Computed values

| compound | symmetry | case | theory | result |
|---|---|---|---|---|
| Sn3CuO4 | - | arsenic atom occupying an oxygen lattice site (next to 1 Cu) in a sheet, 12.5% As-doped | PBEsol | mean density of states in a window of roughly ±0.4 eV centred on E_F 0.390 states/eV per atom |
| rock-salt vanadium(III) nitride | - | - | r²SCAN | mean density of states in a window of roughly ±0.4 eV centred on E_F 0.819 states/eV per atom |
| hexagonal Sc3Sb2Te | P6_3/mmc | phosphorus atom occupying a tellurium lattice site, 1 out of 6 | rev-vdW-DF2 | mean density of states in a window of roughly ±0.4 eV centred on E_F 0.412 states/eV per atom |
| hexagonal YPd3AuB | P6/mmm | - | PBEsol | mean density of states in a window of roughly ±0.4 eV centred on E_F 0.374 states/eV per atom |
| A15 V3Si | Pm-3n | Be substituting for Si, 1 in 8 | PBEsol | mean density of states in a window of roughly ±0.4 eV centred on E_F 1.295 states/eV per atom |
| HfSe3 | P21/m | Si substituting for Se (site 1 of 3), 2.78% Si | rVV10 | mean density of states in a window of roughly ±0.4 eV centred on E_F 0.196 states/eV per atom |
| cubic Ba2TiFeO6 | Fm-3m | - | GAM | mean density of states in a window of roughly ±0.4 eV centred on E_F 0.268 states/eV per atom; spin polarization ratio near the Fermi energy 43.92 %; largest on-site spin moment 3.478 μB |
| cubic TiVRuSn | F-43m | manganese atom occupying a ruthenium lattice site, 1 out of 8 | PBEsol | mean density of states in a window of roughly ±0.4 eV centred on E_F 0.452 states/eV per atom; spin polarization ratio near the Fermi energy 20.49 %; net magnetic moment of the simulation cell (spin only) 22.93 μB; largest on-site spin moment 2.258 μB |
| monoclinic AuO | C2/c | neutral oxygen vacancy, 32-atom host supercell | PBEsol | mean density of states in a window of roughly ±0.4 eV centred on E_F 0.228 states/eV per atom |
| tetragonal La2Zn7Ga | P-4m2 | - | HSE06 | mean density of states in a window of roughly ±0.4 eV centred on E_F 0.462 states/eV per atom |
| monoclinic AgAuSb2Te2 | Cm | - | LDA | mean density of states in a window of roughly ±0.4 eV centred on E_F 0.383 states/eV per atom |
| tetragonal BaIr2BP | I4mm | neutral phosphorus vacancy, 25-atom host supercell | HSE12 | mean density of states in a window of roughly ±0.4 eV centred on E_F 0.274 states/eV per atom |